DFT results

gaseous HfF3, name: hafnium trifluoride | ωB97X-D3(BJ) | harmonic vibrational wavenumber (mode 1 of 6, in increasing order) 47 cm⁻¹ | harmonic vibrational wavenumber (mode 2 of 6, in increasing order) 144 cm⁻¹ | harmonic vibrational wavenumber (mode 3 of 6, in increasing order) 145 cm⁻¹ | harmonic vibrational wavenumber (mode 4 of 6, in increasing order) 638 cm⁻¹ | harmonic vibrational wavenumber (mode 5 of 6, in increasing order) 638 cm⁻¹ | harmonic vibrational wavenumber (mode 6 of 6, in increasing order) 646 cm⁻¹